Calculated properties

With derived from HSE06, and from the study of a defect (r²SCAN, against HSE06's band edges, with one trapped carrier's self-interaction removed), we obtain for Mg(Sc) in S3Sc2 (space group Fddd) an energy separation between the dopant's acceptor level and the closer band edge of 0.20 eV.